Simulation summary

| Formula | System | Functional | Remark | Result |
|---|---|---|---|---|
| layered Ruddlesden-Popper perovskite Sr3Ti2O7 | (001) film clamped to the lattice of SrMoO3, space group Cmc21, the ideal Ruddlesden-Popper cell's axes a ≤ b, single domain at 0 K and fixed strain | DFT (PBEsol) | the same calculation in r2SCAN+rVV10 missed its lab check; functionals give different space groups; the cell is polar, so this may be a frozen ferroelectric's response | lowest principal static permittivity 25.1; middle principal static permittivity 102; highest principal static permittivity 171 |
| sapphire (Al2O3) | H_{i}, charge +1 | HSE06 hybrid DFT | - | distance from H to O (the nearest O) 1.00 Å; stretching force constant between H and O (the nearest O) 35.1 eV/Å²; distance from H to O (the 2nd nearest O) 1.71 Å; stretching force constant between H and O (the 2nd nearest O) -2.0 eV/Å²; distance from H to Al (the nearest Al) 2.03 Å; stretching force constant between H and Al (the nearest Al) 3.8 eV/Å² |
| interstitial H defect in the near-interface region of an amorphous HfO2/monolayer WSe2 stack | 0.3 Å into the monolayer WSe2 from interface 1, bonded to 1 O at charge +1, bonded to 1 Hf at charge -1 | HISS | one site in one model; one charge is only metastable; its depth differs with its charge; the same calculation in HSE06 missed its lab check | transition level above valence band of monolayer WSe2 (+1/0) 2.92 eV; transition level above valence band of monolayer WSe2 (0/-1) -0.10 eV |
| aluminum and vanadium co-doped ZrO2, monoclinic P21/c polymorph, 9.38% and 9.38% of cation sites respectively | stress-free, one quasi-random Zr26Al3V3O64 cell | r2SCAN meta-GGA | - | mean static permittivity (at fixed strain) 21.6; lowest principal static permittivity (at fixed strain) 17.0; middle principal static permittivity (at fixed strain) 22.9; highest principal static permittivity (at fixed strain) 24.9 |